Calculated properties

| Compound | Symmetry | Case | Functional | Elastic strain energy [meV per atom] | Half-trace of the in-plane stress tensor (compression negative) [GPa] |
|---|---|---|---|---|---|
| Sn3S2Se4 | Cm | +0.5% (001) biaxial strain | r2SCAN+D3(BJ) | 0.286 | 0.354 |